First-principles data

DFT-r2SCAN run on CoMoAs2 in P63/mmc, (10-10) surface, 14.8 Å film finished: work function = 4.88 eV
HSE12s run on Nb-V-Ga compound NbV₂Ga₂, thin (001)-oriented layer, approximately 10 Å in thickness, {110}-oriented with respect to the parent tetragonal axes (remark: doubtful) finished: work function = 3.06 eV
DFT-r2SCAN run on monoclinic palladium silver fluoride (PdAgF₄) in C2/m, monoclinic, (100) surface plane, thickness t = 10.7 Å finished: work function = 6.52 eV
DFT-r2SCAN run on rhombohedral vanadium manganese cobalt silicide (V₂Mn₃CoSi₂) in R3m, rhombohedral, (112̄0) surface plane, thickness t = 3.9 Å (remark: doubtful) finished: work function = 4.59 eV